r²SCAN+D3(BJ) run on Cu2AgY5 (space group I4/mcm), neutral antisite copper on the yttrium sublattice (12-fold site), 32-atom host supercell, chemical potentials taken from the elemental phases finished: E_f = 1.02 eV
r2SCAN run on Hf6PtBi (space group Pm-3), neutral Pt vacancy, 32-atom cell finished: electronic density of states near the Fermi level (within about 0.4 eV) = 0.821 states/eV per atom